When the CBr3⁺ + F + 2e⁻ channel in electron ionization of gaseous CFBr3 is calculated with PBE0-D3(BJ)//ωB97X-D3(BJ), the thermochemical reaction threshold ΔE(0 K) is 12.10 eV.
We ran HSE06 on r2SCAN+rVV10 geometries on rutile TiO2 with 1 Bi for Ti and 1 Ta for Ti in 8 formula units (lowest arrangement found, stress-free, space group Cm) (remark: not checked against measurements) and found that its theoretical E_gap is 2.60 eV.
When a Ga atom (bonded to 4 O; 3.84 Å from the defect) at an O vacancy holding one H (charge -1; as H on metal; the missing O was bonded to 2 In and 1 Ga; nearest metals Ga at 1.8 Å, In at 2.2 Å, In at 2.5 Å, Ga at 3.2 Å and In at 3.5 Å) in underdense amorphous InGaZnO4 of density 5.24 g/cm³ is calculated with r2SCAN (remark: not checked against measurements; a learned potential made the glass; metals trap two of the electrons, and in HSE06 such forms are almost never as stable as charge +1; includes a lasting rearrangement of the glass; without the cell's charged background, about 0.2 eV higher per unit of positive charge; with the core hole its sign may differ), the Ga 1s BE shift (initial state only) vs. mean Ga BE of the defect-free film is 0.23 eV and the initial-state gallium 1s core-electron binding energy minus that of the same atom without the defect is -0.21 eV.
When a Mo atom (in C5MoO5; bonded to 5 C, and to 4 W of the surface) of the adsorbed product of the step Mo(CO)6 → Mo(CO)5* + CO* on adsorbate-free W(110) (surface coverage 0.88 nm⁻²) is calculated with r2SCAN ΔSCF on r2SCAN+rVV10 geometries (remark: its lab check passed, but had no case like this; its calibration, in a metal, may not carry over; the product may have lower forms; less sure for a transition metal in a compound), the Mo 3d5/2 core-level binding energy relative to E_F (calibrated against one experimental peak) is 227.62 eV.